Calculated properties

* rhombohedral HfMnO$_{3}$ (R3c, rhombohedral), (11-20) facet: r2SCAN+U surface energy 1.6 J/m²
* monoclinic Al$_{3}$LaCaO$_{7}$ (P2$_{1}$, monoclinic), (1 0 -2) facet: r2SCAN surface energy 1.3 J/m²